DFT results

When Br|Ge1Si1|H at −1% strain with 25×10¹² electrons per cm² is calculated with VASP (PBE, rigid bands), the Stark-effect gap shift ΔE$_g$ is 74 meV, the applied gate voltage is 1.70 V and the capacitive equivalent oxide thickness (CET) is 1.38 nm.